- an In vacancy near the interface of HfO2 on In-terminated InAs(001), 1.0 Å into the InAs from interface 2, the lower cation-terminated (001) face of InAs against HfO2, at a site bonded to 2 As + 2 O: HSE06 (remark: one site in one model; this method missed its lab check) isotropic As-75 hyperfine coupling of the atom with the most spin (charge state -2) 311.5 MHz